Simulation summary

formula & symmetry & case & functional & remark & result \\
\hline
TiPtCu$_4$ & F$\bar{4}$3m & - & r2SCAN & - & near-Fermi-level density of states (DOS, window half-width ≈ 0.2 eV) 0.376 states/eV per atom \\
Nb$_3$C$_2$ & C2/m & - & optB86b-vdW & - & near-Fermi-level density of states (DOS, window half-width ≈ 0.2 eV) 0.522 states/eV per atom \\
V4C2PS & P-6m2 & - & SOGGA11 & - & near-Fermi-level density of states (DOS, window half-width ≈ 0.2 eV) 0.650 states/eV per atom \\
ZrSSe & P$\bar{3}$m1 & on the lattice of PtSSe & HSE06+D3(BJ) & doubtful: it relaxed to a cell whose proportions differ from the given one's by over 8% & near-Fermi-level density of states (DOS, window half-width ≈ 0.2 eV) 0.098 states/eV per atom \\
WMnFeAl & F-43m & +2% biaxial strain in the (001) plane, other dimensions held & r2SCAN+rVV10 & - & near-Fermi-level density of states (DOS, window half-width ≈ 0.2 eV) 0.145 states/eV per atom; strain energy per atom 18.70 meV atom⁻¹; average in-plane stress (tensile positive) 11.72 GPa \\
WCo2Cu & I4/mmm & - & PBEsol & - & near-Fermi-level density of states (DOS, window half-width ≈ 0.2 eV) 0.551 states/eV per atom; avg. Fermi velocity v$_F$ 3.887 10⁵ m/s; Voigt–Reuss–Hill shear modulus 118.9 GPa; modulus of elasticity (Hill average) 312.4 GPa; c$_{11}$ 367.2 GPa; c$_{12}$ 223.5 GPa \\
BaPt2Zn2 & I4/mmm & +3.38% shear strain between [100] and [001] & r2SCAN+SOC & - & near-Fermi-level density of states (DOS, window half-width ≈ 0.2 eV) 0.371 states/eV per atom \\
LaPdNiZn & R3m & - & PBEsol & - & near-Fermi-level density of states (DOS, window half-width ≈ 0.2 eV) 0.489 states/eV per atom; avg. Fermi velocity v$_F$ 4.398 10⁵ m/s; Voigt–Reuss–Hill shear modulus 32.34 GPa; modulus of elasticity (Hill average) 86.41 GPa; c$_{11}$ 143.7 GPa; c$_{12}$ 65.14 GPa \\
AgB & R$\bar{3}$m & - & r2SCAN & - & near-Fermi-level density of states (DOS, window half-width ≈ 0.2 eV) 0.251 states/eV per atom \\
TiAgInSn & Pmmm & on the lattice of ZrAgInSn & r2SCAN+SOC & - & near-Fermi-level density of states (DOS, window half-width ≈ 0.2 eV) 0.502 states/eV per atom; avg. Fermi velocity v$_F$ 4.498 10⁵ m/s \\
BaCs$_{2}$O$_{4}$Pt & #119 & - & r2SCAN+D3(BJ)-ATM & - & near-Fermi-level density of states (DOS, window half-width ≈ 0.2 eV) 1.291 states/eV per atom \\
HfTaW4 & Cmmm & on the lattice of TiTaW4 & LDA & - & near-Fermi-level density of states (DOS, window half-width ≈ 0.2 eV) 0.546 states/eV per atom \\
Zr$_5$Zn & P$\bar{6}$2m & - & HISS & - & near-Fermi-level density of states (DOS, window half-width ≈ 0.2 eV) 0.494 states/eV per atom; Voigt–Reuss–Hill shear modulus 54.96 GPa; modulus of elasticity (Hill average) 138.6 GPa; c$_{11}$ 164.6 GPa; c$_{12}$ 47.89 GPa; c$_{13}$ 68.65 GPa \\
PdNi$_2$Ga & P4/mmm & -1.6% biaxial strain in the (110) plane & r2SCAN & - & near-Fermi-level density of states (DOS, window half-width ≈ 0.2 eV) 0.607 states/eV per atom; avg. Fermi velocity v$_F$ 3.204 10⁵ m/s; spin polarisation in the vicinity of the Fermi level -63.50 %; maximum local spin moment 0.468 μ_B; strain energy per atom 6.927 meV atom⁻¹; average in-plane stress (tensile positive) -5.614 GPa \\
MoRh & P$\bar{6}$m2 & - & r2SCAN+SOC & - & near-Fermi-level density of states (DOS, window half-width ≈ 0.2 eV) 0.903 states/eV per atom; avg. Fermi velocity v$_F$ 4.953 10⁵ m/s \\
ScNi$_4$Pb & Cmmm & - & r2SCAN & - & near-Fermi-level density of states (DOS, window half-width ≈ 0.2 eV) 0.881 states/eV per atom \\
Zr$_3$InN & Pmmm & - & SCAN & - & near-Fermi-level density of states (DOS, window half-width ≈ 0.2 eV) 0.629 states/eV per atom \\
SrCuGe & P6$_3$/mmc & - & LDA & - & near-Fermi-level density of states (DOS, window half-width ≈ 0.2 eV) 0.830 states/eV per atom \\
ZrNiCuZn & F$\bar{4}$3m & on the lattice of TiNiCuZn & r2SCAN+rVV10 & - & near-Fermi-level density of states (DOS, window half-width ≈ 0.2 eV) 0.699 states/eV per atom; avg. Fermi velocity v$_F$ 3.569 10⁵ m/s; maximum local spin moment 0.000 μ_B \\
NbWS$_4$ & P2/m & - & HSE06 & - & near-Fermi-level density of states (DOS, window half-width ≈ 0.2 eV) 0.406 states/eV per atom \\
Ta$_2$Ti$_2$CN$_3$ & P3m1 & on the lattice of Ta2W2CN3 & LDA & - & near-Fermi-level density of states (DOS, window half-width ≈ 0.2 eV) 0.772 states/eV per atom; spin polarisation in the vicinity of the Fermi level 1.84 %; maximum local spin moment 0.088 μ_B \\
ScNbW4 & F-43m & - & mBEEF & - & near-Fermi-level density of states (DOS, window half-width ≈ 0.2 eV) 0.387 states/eV per atom \\
NbPt$_2$ & Immm & +1.5% shear strain between [100] and [001] & r2SCAN & - & near-Fermi-level density of states (DOS, window half-width ≈ 0.2 eV) 0.524 states/eV per atom; avg. Fermi velocity v$_F$ 6.421 10⁵ m/s; strain energy per atom 0.851 meV atom⁻¹; shearing stress (τ) 1.167 GPa \\
CaAg$_4$P$_2$ & Cmmm & +1.6% biaxial strain in the (001) plane, other dimensions held & HSE06 & - & near-Fermi-level density of states (DOS, window half-width ≈ 0.2 eV) 0.201 states/eV per atom; strain energy per atom 5.436 meV atom⁻¹; average in-plane stress (tensile positive) 2.763 GPa \\
Ga$_2$Al$_2$PBi$_3$ & Amm2 & - & PBEsol & - & near-Fermi-level density of states (DOS, window half-width ≈ 0.2 eV) 0.115 states/eV per atom; Voigt–Reuss–Hill shear modulus 22.33 GPa; modulus of elasticity (Hill average) 57.97 GPa; Poisson's ratio (Voigt–Reuss–Hill average) 0.298; longitudinal sound speed in the polycrystalline material 3.545 km s⁻¹; polycrystalline transverse sound velocity 1.902 km s⁻¹ \\
Zr$_3$HfCN$_3$ & Amm2 & on the lattice of Zr3NbCN3 & rMS-RPBEl & - & near-Fermi-level density of states (DOS, window half-width ≈ 0.2 eV) 0.266 states/eV per atom \\
A15 V$_3$Ir & - & +3.6% biaxial strain in the (111) plane & r2SCAN+D3(BJ) & - & near-Fermi-level density of states (DOS, window half-width ≈ 0.2 eV) 0.588 states/eV per atom; strain energy per atom 43.15 meV atom⁻¹; average in-plane stress (tensile positive) 13.72 GPa \\
TaNiCu4 & F-43m & - & MS1 & - & near-Fermi-level density of states (DOS, window half-width ≈ 0.2 eV) 0.616 states/eV per atom \\
Ag$_8$CuNi & Cmmm & +3% biaxial strain in the (001) plane & HISS & doubtful & near-Fermi-level density of states (DOS, window half-width ≈ 0.2 eV) 0.214 states/eV per atom; strain energy per atom 7.397 meV atom⁻¹ \\
Ru$_2$Co & P6$_3$/mmc & on the lattice of Fe2Co & optPBE-vdW & - & near-Fermi-level density of states (DOS, window half-width ≈ 0.2 eV) 1.372 states/eV per atom; spin polarisation in the vicinity of the Fermi level 6.86 %; maximum local spin moment 0.586 μ_B \\
ZrNb & Pm$\bar{3}$m & - & MS2 & - & near-Fermi-level density of states (DOS, window half-width ≈ 0.2 eV) 1.925 states/eV per atom; avg. Fermi velocity v$_F$ 4.173 10⁵ m/s \\
Hf$_2$O & P4$_2$/mnm & - & optB88-vdW+U & - & near-Fermi-level density of states (DOS, window half-width ≈ 0.2 eV) 0.440 states/eV per atom \\